DFT results

1. monoclinic CsBr$_{4}$Cl [P2$_{1}$/m]: DFT-HSE06 computed minimum direct band gap 3.28 eV
2. orthorhombic ZrBaB$_{2}$O$_{6}$ [Pmn2$_{1}$]: DFT-HSE06 computed minimum direct band gap 6.00 eV
3. SeI2 [P42/mnm]: DFT-HSE06 computed minimum direct band gap 1.67 eV
4. monoclinic SnYSbO$_{6}$ [P2$_{1}$/c]: DFT-HSE06 computed minimum direct band gap 3.34 eV, mass density 6.31 g/cm3
5. kesterite ZnCu$_{2}$SiSe$_{4}$: DFT-HSE06 computed minimum direct band gap 1.97 eV, mass density 5.17 g/cm3, energy relative to the most stable decomposition products -19 meV per atom [measured: ZnCu2SiSe4 (orthorhombic wurtz-stannite, Pmn21): density = 5.22 g/cm³ (observed); ZnCu2SiSe4 (wurtz-stannite, Pmn21): smallest direct gap = 2.35 eV (300 K)]
6. tetragonal ZnLi$_{2}$O$_{2}$ [P4$_{2}$/nmc]: DFT-HSE06 computed minimum direct band gap 4.25 eV, mass density 3.83 g/cm3, energy relative to the most stable decomposition products 40 meV per atom
7. InBF4 [P4/nmm]: DFT-HSE06 computed minimum direct band gap 5.50 eV
8. orthorhombic PbB$_{2}$O$_{4}$ [Pbcn]: DFT-HSE06 computed minimum direct band gap 4.91 eV, computed E$_{g}$ (with SOC) 4.36 eV
9. rhombohedral AlGaSb$_{2}$ [R3m]: DFT-HSE06 computed minimum direct band gap 0.99 eV
10. monoclinic Au$_{3}$Si$_{3}$P$_{5}$ [Cm]: r²SCAN+rVV10 computed minimum direct band gap 1.21 eV
11. CeZr2O6 [Pca21]: DFT-PBEsol computed minimum direct band gap 1.88 eV
12. orthorhombic SrNa$_{2}$GeO$_{4}$ [Cmc2$_{1}$]: DFT-r2SCAN computed minimum direct band gap 3.95 eV
13. MgPoF6 [R-3]: DFT-HSE06 computed minimum direct band gap 6.73 eV
14. CsGeIBr2 [Amm2]: DFT-HSE06 computed minimum direct band gap 1.15 eV
15. cubic RhCaKH$_{6}$ [F$\bar{4}$3m]: DFT (LDA) computed minimum direct band gap 2.86 eV
16. Pb7O(BO3)(CO3)3(OH)3 [P63mc]: DFT-HSE06 computed minimum direct band gap 4.60 eV
17. tetragonal AlNaS$_{2}$ [I4/mcm]: r²SCAN+rVV10 computed minimum direct band gap 4.26 eV
18. Rb2Mo2O7 [P21/c]: r²SCAN+rVV10 computed minimum direct band gap 3.18 eV
19. LiBrO3·H2O [P1]: DFT-HSE06 computed minimum direct band gap 5.50 eV
20. AgPO3 [P21/c]: DFT-HSE06 computed minimum direct band gap 3.53 eV
21. Mg2AlSbTe2 [Imm2]: DFT-HSE06 computed minimum direct band gap 2.71 eV
22. trigonal Au$_{3}$CsS$_{2}$ [P$\bar{3}$m1]: DFT-HSE06 computed minimum direct band gap 2.70 eV, computed E$_{g}$ (with SOC) 2.40 eV
23. monoclinic Tl$_{2}$RbBS$_{3}$ [P2$_{1}$/m]: DFT-HSE06 computed minimum direct band gap 2.17 eV, computed E$_{g}$ (with SOC) 1.93 eV
24. cubic ScCuCs$_{2}$Cl$_{6}$ [Fm$\bar{3}$m]: DFT-HSE06 computed minimum direct band gap 3.81 eV
25. β-Cu$_{2}$BaS$_{2}$: DFT-HSE06 computed minimum direct band gap 1.45 eV [measured: Cu2BaS2 (α, Pnma): band gap = 2.3 eV]
26. trigonal ThLi$_{2}$As$_{2}$ [P$\bar{3}$m1]: HSE06+D3 computed minimum direct band gap 1.69 eV, computed E$_{g}$ (with SOC) 1.24 eV, mass density 6.31 g/cm3, energy relative to the most stable decomposition products 42 meV per atom
27. rhombohedral RhKTe$_{2}$ [R$\bar{3}$m]: DFT-HSE06 computed minimum direct band gap 1.36 eV
28. LiSr2AgSb2 [Pmmn]: DFT-HSE06 computed minimum direct band gap 0.95 eV
29. BiTe2Br4 [P-1]: DFT-HSE06 computed minimum direct band gap 1.42 eV
30. Tl2SeCl6 [Fm-3m]: r²SCAN+rVV10 computed minimum direct band gap 2.70 eV
31. orthorhombic GaPH$_{2}$Br$_{2}$ [C222$_{1}$]: DFT-r2SCAN computed minimum direct band gap 3.77 eV
32. monoclinic Zn$_{2}$BrF$_{3}$ [P2$_{1}$]: DFT-HSE06 computed minimum direct band gap 4.50 eV